DFT results

Ac3I3Sn [I4132, no. 214], compare: elements
functional: LDA
DFT-LDA atomic volume: 39.97 A^3/atom
LDA-calculated formation enthalpy ΔHf at 0 K: -1.175 eV per atom